Within r2SCAN molecular dynamics, the recoil ejection of P from the surface of bare InP(110) (kick 50° from the outward normal at a random open azimuth to the P atom, which has 3 P-In bonds to the surface and lies 0.01 Å below the highest atom, 1.47 nm² cell at 0 K, one trajectory after a recoil of 6.967 eV) is found to have a kinetic energy of the P along the normal (at 12.78 fs) of 2.76 eV, a kinetic energy of the P along the normal (at 24.53 fs) of 2.97 eV, a kinetic energy of the P along the normal (at 37.75 fs) of 2.35 eV, a kinetic energy of the P along the normal (at 50.39 fs) of 1.67 eV, a kinetic energy of the P along the normal (at 67.21 fs) of 0.97 eV and a kinetic energy of the P along the normal (at 92.42 fs) of 0.48 eV.